According to HSE06 hybrid DFT, IrTi4Al5 (P4/mmm, #123) has a mean atomic volume of 15.6 Å³/atom. According to HSE06 hybrid DFT, TlIrS2 (P63/mmc, #194) has a mean atomic volume of 20.4 Å³/atom. According to PET-OMat-S (machine-learned potential), Sr3CuMoO6 (C2/c, #15) has a mean atomic volume of 15.0 Å³/atom. At the r2SCAN+rVV10 level, Sb2B2N3P (R3m, #160) shows a mean atomic volume of 12.2 Å³/atom. At the DFT (PBEsol) level, Lu2PN2 (I4/mmm) shows a mean atomic volume of 15.2 Å³/atom. At the EAM (force field) level, PtCo8 (I4/mmm, #139) shows a mean atomic volume of 11.4 Å³/atom. According to DFT-LDA, Ba2FeO5 (I4mm, #107) (ferromagnetic alignment) has a mean atomic volume of 15.2 Å³/atom. According to PET-OMat-S (machine-learned potential), Mn5Ni (P-62m, #189) has a mean atomic volume of 10.7 Å³/atom.